Computed values

r²SCAN+rVV10 gives a rearranged configuration of F-bearing a-HfO2 after HF adsorption at 0.8 molecules/nm² (periodic surface cell, 1.20 nm² in area) (remark: one patch of a glass that a learned potential made) a mean Bader charge (added H bonded to 1 O) of 0.60 e and a mean H-O bond length (added H bonded to 1 O) of 0.963 Å.
r²SCAN+rVV10 predicts that initially bare Si0.5Ge0.5(100), with buckled dimers (p(2×2)), after adsorbing 6.5 HCl per nm² (1.23 nm² cell) (remark: a rebuilt layer, which a real surface needn't reach; one random arrangement of the alloy) has a mean Bader charge (added H bonded to 1 Si) of -0.66 e and a mean H-Si bond length (added H bonded to 1 Si) of 1.484 Å.
r²SCAN+rVV10 gives HCl adsorbed at 4.5 nm⁻² on hydroxylated bixbyite In2O3(111) bearing 3.4 bridge-bonded OH per nm² (periodic surface cell, 1.78 nm² in area) (remark: a rebuilt layer, which a real surface needn't reach) a mean Bader charge (added H bonded to 1 O) of 0.62 e and a mean H-O bond length (added H bonded to 1 O) of 0.975 Å.
r²SCAN+rVV10 gives H-covered Cu(100) at a coverage of 15.8 H atoms/nm², starting from the clean surface (periodic surface cell, 1.01 nm² in area) (remark: a rebuilt layer, which a real surface needn't reach) a mean Bader charge (added H bonded to 3 Cu) of -0.31 e and a mean H-Cu bond length (added H bonded to 3 Cu) of 1.710 Å.
r²SCAN+rVV10 gives Si(111):H with one H on every top-layer Si atom, plus 5.2 adsorbed H per nm² (periodic surface cell, 1.15 nm² in area) (remark: a rebuilt layer, which a real surface needn't reach) a mean Bader charge (added H bonded to 1 Si) of -0.67 e and a mean H-Si bond length (added H bonded to 1 Si) of 1.482 Å.
r²SCAN+rVV10 predicts that HF-adsorbed a-InGaZnO4 (0.9 HF/nm², initially bare surface) (periodic surface cell, 1.16 nm² in area) (remark: one patch of a glass that a learned potential made) has a mean Bader charge (added H bonded to 1 O) of 0.61 e and a mean H-O bond length (added H bonded to 1 O) of 0.975 Å.
r²SCAN+rVV10 gives pristine AlN(10-10) after adsorption of 2.2 HF/nm² (periodic surface cell, 0.93 nm² in area) a mean Bader charge (added H bonded to 1 N) of 0.41 e and a mean H-N bond length (added H bonded to 1 N) of 1.025 Å.
r²SCAN+rVV10 predicts that hydroxylated low-cristobalite SiO2(101) with 4.9 non-geminal silanols per nm², after 3.7 HF per nm² have adsorbed (periodic surface cell, 1.63 nm² in area) has a mean Bader charge (added F bonded to 1 Si) of -0.87 e and a mean F-Si bond length (added F bonded to 1 Si) of 1.582 Å.
r²SCAN+rVV10 predicts that bromine-modified NiSi(010) (initially bare, 10.6 adsorbed Br/nm², Pnma indexing with b as the smallest lattice constant) (periodic surface cell, 1.13 nm² in area) (remark: a rebuilt layer, which a real surface needn't reach; the starting surface has a lower form) has a mean Bader charge (added Br bonded to 1 Si) of -0.66 e and a mean Br-Si bond length (added Br bonded to 1 Si) of 2.237 Å.
r²SCAN+rVV10 predicts that hydroxylated α-Al2O3(0001) (15.3 nm⁻² bridging OH) with 10.2 nm⁻² of the OH exchanged for Cl (periodic surface cell, 1.37 nm² in area) (remark: a rebuilt layer, which a real surface needn't reach) has a mean Bader charge (added Cl bonded to 1 Al) of -0.81 e and a mean Cl-Al bond length (added Cl bonded to 1 Al) of 2.107 Å.
r²SCAN+rVV10 predicts that HCl-adsorbed hydroxylated β-Ga2O3(010) (5.8 HCl/nm² on a surface with 5.8 terminal and 5.8 bridging OH/nm²) (periodic surface cell, 1.37 nm² in area) (remark: a rebuilt layer, which a real surface needn't reach) has a mean Bader charge (added H bonded to 1 O) of 0.64 e and a mean H-O bond length (added H bonded to 1 O) of 0.995 Å.
r²SCAN+rVV10 gives O-adsorbed RuAl(110) (θ = 23.9 O/nm², initially adsorbate-free surface) (periodic surface cell, 1.00 nm² in area) (remark: a rebuilt layer, which a real surface needn't reach; r2SCAN+rVV10's magnetism here may be an artefact) a mean Bader charge (added O bonded to 3 Al) of -1.70 e and a mean O-Al bond length (added O bonded to 3 Al) of 1.855 Å.
r²SCAN+rVV10 gives S-adsorbed NiAl(110) (θ = 4.3 S/nm², initially adsorbate-free surface) (periodic surface cell, 0.92 nm² in area) a mean Bader charge (added S bonded to 2 Al and 2 Ni) of -1.09 e, a mean S-Ni bond length (added S bonded to 2 Al and 2 Ni) of 2.245 Å and a mean S-Al bond length (added S bonded to 2 Al and 2 Ni) of 2.464 Å.
r²SCAN+rVV10 predicts that F-adsorbed InP(110) (θ = 2.7 F/nm², initially adsorbate-free surface) (periodic surface cell, 1.47 nm² in area) (remark: a rebuilt layer, which a real surface needn't reach) has a mean Bader charge (added F bonded to 1 P) of -0.83 e and a mean F-P bond length (added F bonded to 1 P) of 1.591 Å.
r²SCAN+rVV10 gives S-covered Mo(100) at a coverage of 5.1 S atoms/nm², starting from the clean surface (periodic surface cell, 0.79 nm² in area) (remark: r2SCAN+rVV10's magnetism here may be an artefact) a mean Bader charge (added S bonded to 5 Mo) of -1.08 e and a mean S-Mo bond length (added S bonded to 5 Mo) of 2.491 Å.
r²SCAN+rVV10 predicts that a β-Si3N4(10-10) slab, initially clean, following replacement of nitrogen by chlorine (4.5 N nm⁻², 3 Cl for each) (periodic surface cell, 1.32 nm² in area) (remark: a rebuilt layer, which a real surface needn't reach) has a mean Bader charge (added Cl bonded to 1 Si) of -0.77 e and a mean Cl-Si bond length (added Cl bonded to 1 Si) of 2.034 Å.
r²SCAN+rVV10 gives wurtzite ZnO(0001) hydroxylated with 5.6 bridging OH per nm², after adsorption of 3.7 HF per nm² (periodic surface cell, 1.08 nm² in area) (remark: a rebuilt layer, which a real surface needn't reach; the polar slab has an unscreened field) a mean Bader charge (added F bonded to 1 Zn) of -0.79 e and a mean F-Zn bond length (added F bonded to 1 Zn) of 1.937 Å.
r²SCAN+rVV10 gives initially bare α-MoO3(010), after adsorbing 7.0 HF per nm² (1.29 nm² cell) (remark: a rebuilt layer, which a real surface needn't reach; the slab may be too thin) a mean Bader charge (added H bonded to 1 O) of 0.65 e and a mean H-O bond length (added H bonded to 1 O) of 0.994 Å.
r²SCAN+rVV10 predicts that Cl-covered Pd(110) at a coverage of 2.3 Cl atoms/nm², starting from the clean surface (periodic surface cell, 0.86 nm² in area) (remark: its electronic state is in doubt; r2SCAN+rVV10's magnetism here may be an artefact) has a mean Bader charge (added Cl bonded to 2 Pd) of -0.45 e and a mean Cl-Pd bond length (added Cl bonded to 2 Pd) of 2.412 Å.
r²SCAN+rVV10 gives Cl-covered Pt(111) at a coverage of 5.0 Cl atoms/nm², starting from the clean surface (periodic surface cell, 0.80 nm² in area) (remark: r2SCAN+rVV10's magnetism here may be an artefact) a mean Bader charge (added Cl bonded to 2 Pt) of -0.32 e and a mean Cl-Pt bond length (added Cl bonded to 2 Pt) of 2.409 Å.
r²SCAN+rVV10 predicts that a rearranged form of bare C54-TiSi2(001), after adsorbing 0.6 H per nm² (periodic surface cell, 1.57 nm² in area) has a mean Bader charge (added H bonded to 1 Si and 1 Ti) of -0.70 e, a mean H-Ti bond length (added H bonded to 1 Si and 1 Ti) of 2.113 Å and a mean H-Si bond length (added H bonded to 1 Si and 1 Ti) of 1.563 Å.
r²SCAN+rVV10 predicts that S-covered Ni(111) at a coverage of 14.4 S atoms/nm², starting from the clean surface (periodic surface cell, 0.62 nm² in area) (remark: a rebuilt layer, which a real surface needn't reach) has a mean Bader charge (added S bonded to 5 Ni) of -0.59 e and a mean S-Ni bond length (added S bonded to 5 Ni) of 2.270 Å.
r²SCAN+rVV10 gives initially clean monoclinic ZrO2(-111) with 3.0 HBr per nm² adsorbed (periodic surface cell, 1.33 nm² in area) (remark: a rebuilt layer, which a real surface needn't reach) a mean Bader charge (added H bonded to 1 O) of 0.61 e and a mean H-O bond length (added H bonded to 1 O) of 0.971 Å.
r²SCAN+rVV10 predicts that initially bare anatase TiO2(101), after replacing 5.2 O per nm² by S (1.16 nm² cell) has a mean Bader charge (added S bonded to 2 Ti) of -0.84 e and a mean S-Ti bond length (added S bonded to 2 Ti) of 2.302 Å.
r²SCAN+rVV10 predicts that single-layer MoS2 with 11.5 adsorbed Cl atoms per nm² (periodic surface cell, 1.40 nm² in area) (remark: a rebuilt layer, which a real surface needn't reach) has a mean Bader charge (added Cl bonded to 1 Mo) of -0.43 e and a mean Cl-Mo bond length (added Cl bonded to 1 Mo) of 2.310 Å.
r²SCAN+rVV10 predicts that hydroxyl-covered MgO(111) with a starting bridging OH coverage of 13.1 nm⁻², after HF adsorption to 8.7 nm⁻² (periodic surface cell, 0.92 nm² in area) (remark: a rebuilt layer, which a real surface needn't reach) has a mean Bader charge (added H bonded to 1 O) of 0.62 e and a mean H-O bond length (added H bonded to 1 O) of 0.974 Å.
r²SCAN+rVV10 gives TiN(111), with a full layer of O in the places of the next N, after adsorbing 6.5 F per nm² (periodic surface cell, 0.93 nm² in area) (remark: a rebuilt layer, which a real surface needn't reach) a mean Bader charge (added F bonded to 1 Ti) of -0.58 e and a mean F-Ti bond length (added F bonded to 1 Ti) of 1.747 Å.
r²SCAN+rVV10 predicts that initially clean cubic TaN(100) with 1.3 nm⁻² of N replaced, each by 3 Cl (periodic surface cell, 0.77 nm² in area) (remark: r2SCAN+rVV10's magnetism here may be an artefact; the starting surface has a lower form) has a mean Bader charge (added Cl bonded to 1 Ta) of -0.63 e and a mean Cl-Ta bond length (added Cl bonded to 1 Ta) of 2.367 Å.
r²SCAN+rVV10 predicts that F-covered W(110) at a coverage of 1.2 F atoms/nm², starting from the clean surface (periodic surface cell, 0.85 nm² in area) has a mean Bader charge (added F bonded to 2 W) of -0.73 e and a mean F-W bond length (added F bonded to 2 W) of 2.125 Å.
r²SCAN+rVV10 predicts that bixbyite-type Y2O3(111) with 9.3 HF per nm² adsorbed on the clean surface (periodic surface cell, 1.94 nm² in area) (remark: a rebuilt layer, which a real surface needn't reach) has a mean Bader charge (added H bonded to 1 O) of 0.61 e and a mean H-O bond length (added H bonded to 1 O) of 0.973 Å.
r²SCAN+rVV10 predicts that HCl/Ge(100) at a coverage of 3.1 HCl per nm², starting from the clean p(2×2) buckled-dimer surface (periodic surface cell, 1.28 nm² in area) has a mean Bader charge (added H bonded to 1 Ge) of -0.26 e and a mean H-Ge bond length (added H bonded to 1 Ge) of 1.530 Å.
r²SCAN+rVV10 gives initially bare CoSi2(111), ending in a Si-Co-Si trilayer, after adsorbing 3.6 H per nm² (periodic surface cell, 1.10 nm² in area) a mean Bader charge (added H bonded to 1 Co and 1 Si) of -0.46 e, a mean H-Co bond length (added H bonded to 1 Co and 1 Si) of 1.591 Å and a mean H-Si bond length (added H bonded to 1 Co and 1 Si) of 1.707 Å.